compound  symmetry  case  functional  remark  formation energy [eV]
ordered In0.25Al0.75N  P3m1, trigonal  neutral N-site vacancy (VN) (site 3 of 4), supercell size: 32 atoms, reference: pure elements  PBEsol  -  5.30
BiO2TeY  I4mm, tetragonal  neutral Y-site vacancy (VY), supercell size: 25 atoms, reference: pure elements  PBE  doubtful: it includes the strain energy of another functional's geometry  8.87
ordered Al0.5Ga0.5N  P3m1, trigonal  neutral Al-on-Ga antisite (AlGa) (site 2 of 2), supercell size: 32 atoms, reference: pure elements  SevenNet-l3i5 (machine-learned potential)  -  -1.91
MoS2  -  neutral Mo vacancy in a sheet, 36-atom cell, S-rich  r2SCAN  -  4.56
AlAs6GaIn4  P1, triclinic  neutral In-site vacancy (VIn) (site 3 of 4), supercell size: 24 atoms, reference: pure elements  PBE+rVV10L  doubtful: it includes the strain energy of another functional's geometry  2.29
CuAu-type BiNa  -  neutral Na-site vacancy (VNa), Bi-rich case, periodic cell with 32 atoms  LDA  doubtful: it includes the strain energy of another functional's geometry  0.61
Ge3Si3N8  R-3m  neutral Si vacancy, 28-atom cell, from the pure elements  MACE-MPA-0 (machine-learned potential)  -  8.73
NbS4Sn  P2/m, monoclinic  neutral Sn self-interstitial (Sn(i)), supercell size: 24 atoms, reference: pure elements  PBE+D3(BJ)  -  -0.14
AgLiO  P-42m, tetragonal  neutral Li-on-Ag antisite (LiAg), supercell size: 24 atoms, reference: pure elements  r2SCAN  doubtful: it includes the strain energy of another functional's geometry  -2.18
InGa3N4  Amm2  neutral H interstitial, under -0.5% of biaxial strain in the (010) plane ({110} on the underlying cubic axes), 32-atom cell, from the pure elements  PBE+D3  doubtful: it includes the strain energy of another functional's geometry  1.52
AlGaO3  R-3, rhombohedral  neutral Ga-site vacancy (VGa), supercell size: 40 atoms, reference: pure elements  PBEsol  -  9.24
B2LaRh3  P6/mmm, hexagonal  neutral La-site vacancy (VLa), supercell size: 36 atoms, reference: pure elements  SCAN  doubtful: it includes the strain energy of another functional's geometry  2.95
CoFe2Mn2  I4mm, tetragonal  neutral Mn-site vacancy (VMn) (next to 8 Fe), supercell size: 25 atoms, reference: pure elements  MACE-MPA-0 (machine-learned potential)  -  1.71
Ba2O6TiZr  Fm-3m, cubic  neutral Ba-site vacancy (VBa), supercell size: 40 atoms, reference: pure elements  PBEsol  -  8.89
Si-XII  -  neutral lattice vacancy (VSi) (site 1 of 2), supercell size: 32 atoms, reference: pure elements  CHGNet 0.3.0 (machine-learned potential)  -  0.88
WMoSe2Te2  P3m1  neutral Mo vacancy (next to 6 Se), 36-atom cell, from the pure elements  rev-vdW-DF2  -  5.02
GeSi9Sn2  P31m, trigonal  neutral Ge self-interstitial (Ge(i)), supercell size: 36 atoms, reference: pure elements  r2SCAN  doubtful  3.13
O1-NiO2  P-3m1  neutral F interstitial, 27-atom cell, Ni-rich  PBE+D3(BJ)  -  1.84
ordered Mg0.25Zn0.75S  P3m1, trigonal  neutral S-site vacancy (VS) (site 1 of 4), supercell size: 32 atoms, reference: pure elements  PBEsol  -  3.75
B4Y  P4/mbm, tetragonal  neutral Y-site vacancy (VY), Y-rich case, periodic cell with 40 atoms  PBE  -  4.49
NiO  R-3m, rhombohedral  neutral F interstitial (F(i)), O-rich case, periodic cell with 28 atoms  PBEsol  doubtful  1.50
Cd4HgSe2Te3  Imm2  neutral Se vacancy (site 2 of 2), 30-atom cell, from the pure elements  LAK  doubtful: it includes the strain energy of another functional's geometry  2.64
ordered Mg0.5Zn0.5O  R-3m, rhombohedral  neutral Zn-site vacancy (VZn), supercell size: 28 atoms, reference: pure elements  r2SCAN+D3(BJ)  doubtful: it includes the strain energy of another functional's geometry  5.72
Mg3ZnO4  Pm-3m  neutral O vacancy (next to 4 Mg and 2 Zn), 32-atom cell, from the pure elements  RPBE  doubtful: it includes the strain energy of another functional's geometry  5.32
Ta4NbN5  P-6m2  neutral Nb-on-Ta antisite (site 2 of 2), 40-atom cell, from the pure elements  MACE-MPA-0 (machine-learned potential)  -  0.02
KMgN2Sc  P-4m2, tetragonal  neutral Mg-site vacancy (VMg), supercell size: 40 atoms, reference: pure elements  PBE  doubtful: it includes the strain energy of another functional's geometry  4.12
BN  P-6m2, hexagonal  neutral N self-interstitial (N(i)), B-rich case, periodic cell with 48 atoms  LDA  doubtful: it includes the strain energy of another functional's geometry  7.50
WP  P-6m2  neutral C interstitial, 36-atom cell, W-rich  MACE-MPA-0 (machine-learned potential)  -  3.26
B4TaTi  P6/mmm, hexagonal  neutral Ti-site vacancy (VTi), supercell size: 24 atoms, reference: pure elements  r2SCAN  doubtful: it includes the strain energy of another functional's geometry  3.47
Ga2Al4PAs5  P3m1  neutral Al vacancy (site 4 of 4), 36-atom cell, from the pure elements  PET-OMAD-S (machine-learned potential)  -  3.88
WSeTe  -  neutral Se vacancy in a sheet, 36-atom cell, from the pure elements  PET-MAD-S 1.6 (machine-learned potential)  -  3.08
Si3GeO8  Cmmm  neutral O vacancy (site 2 of 3), 24-atom cell, from the pure elements  r2SCAN  -  5.27